Task: estimate the HSE06 result for Sb_Te in a sheet of tungsten ditelluride (WTe2) (under +1% of biaxial strain in its plane, 12.5% Sb) (remark: doubtful).
Answer: ionization potential 4.88 eV

Q: What does PBE+D3(BJ) give for a 2D sheet of ZrHf2S6 (C2/m) (2 layers)?
A: The ionization potential is 6.34 eV.

Task: estimate the HSE06 result for a (001) slab of α-cristobalite-like carbon dioxide (12.7 Å film).
Answer: ionization potential 10.57 eV

Task: estimate the PBE+D3(BJ) result for a sheet of BiSb3Se2Te4 (Cm) (1 layer).
Answer: ionization potential 4.99 eV

Task: estimate the PBEsol result for a (100) slab of orthorhombic perovskite sodium antimonate (11.0 Å film).
Answer: ionization potential 6.23 eV

Task: estimate the PBE+D3(BJ) result for a sheet of In4TeSeS2 (Cm) (3 layers) (remark: doubtful).
Answer: ionization potential 5.18 eV

Q: What does r2SCAN give for a (11-20) slab of magnesium phosphide (Mg3P2) (P-3m1) (12.4 Å film)?
A: The ionization potential is 4.46 eV.

Q: What does PBE give for a (11-20) slab of In2PSb (R3m) (6.5 Å film)?
A: The ionization potential is 4.73 eV.

Task: estimate the PBE result for the (001) surface of galena (PbS) (Fm-3m) (9.0 Å film).
Answer: ionization potential 4.51 eV
As measured, PbS (Fm-3m) has an ionisation energy of 5 eV (photoemission threshold).

Task: estimate the PBE result for a (110) slab of SnGe (F-43m) (11.0 Å film, hydrogen-capped).
Answer: ionization potential 4.49 eV

Task: estimate the HSE06@PBE result for the (010) surface of MgPbS2 (Pmmn) (14.2 Å film).
Answer: ionization potential 4.96 eV

Task: estimate the HSE06 result for a 2D sheet of ZrSnO4.
Answer: ionization potential 9.15 eV

Q: What does PBE give for a (001) slab of scheelite-type lead molybdate (9.0 Å film)?
A: The ionization potential is 6.94 eV.

Q: What does PBE give for a (0001) slab of α-quartz silica (P3_121) (7.3 Å film)?
A: The ionization potential is 8.46 eV.
When SiO2 (amorphous) is measured, the ionisation energy is 9.4 eV.

Q: What does PBE give for a (10-10) slab of potassium aluminum molybdate (KAlMo2O8) (P-3m1) (4.9 Å film)?
A: The ionization potential is 6.30 eV.

Task: estimate the HSE06@PBE result for the (010) surface of InGaAlP3 (Imm2) (8.0 Å film).
Answer: ionization potential 5.81 eV